Calculated properties

Compound  Space group  Case  Theory  Calculated band-gap energy [eV]  experiment
trigonal CsRbZn2P2  P-3m1, no. 164  (11-20) facet, 4.1 Å slab  HISS  1.99  -
LaAg2Zn  -  (11-20) film, ~11 Å thick, indexed on the ordered crystal's axes, outermost Ag replaced by Au  DFT-HSE06  0.00  -
Pb3SeTe2  C2/c  (010) surface, 13.4 Å film  DFT-PBEsol  0.78  -
triclinic VRhMn2Se8  P-1, no. 2  -  DFT-HSE06  0.00  -
tetragonal palladium monoselenide (PdSe)  P4_2/m, no. 84  -  OFR2  0.00  band gap 0.2 eV (B34, polycrystal, thermal gap, n-type)
hexagonal UPdSn  P6_3/mmc, no. 194  (10-10) facet, 8.5 Å slab  DFT-r2SCAN  0.00  bulk UPdSn (CaIn2 type, P63/mmc): band gap 0 eV (a metal, no gap)
hexagonal Zr3Ru3Ge2Si  P-62m, no. 189  -  r2SCAN+SOC  0.00  -
tetragonal SrFeCoSi2  I-4m2, no. 119  (100) facet, 5.9 Å slab  DFT-PBEsol  0.00  -